Computed values

Calculations on an O atom (bonded to 1 In and 2 Ga; 2.78 Å from the defect) at interstitial H (charge -1; as H on metal; nearest metals Ga at 1.5 Å and In at 3.3 Å) in amorphous InGaZnO₄ with a low mass density of 4.75 g cm⁻³ with DFT (r2SCAN) (remark: such values missed their lab check; a learned potential made the glass; usually not the lowest form at this charge) yield a quadrupole coupling C_Q of ¹⁷O of 5.26 MHz and a field-gradient asymmetry η of 0.60.